Simulation summary

Formula; Space group; Case; Functional; Adsorption energy of CH3 in the RPA [eV]
NiScCa; Cmcm; (010) surface plane, sites: 1; RPA, on RPBE's structures; 0.19
CaIrO3; Pnma; (010) surface, sites: 1; RPA, on RPBE's structures; 0.01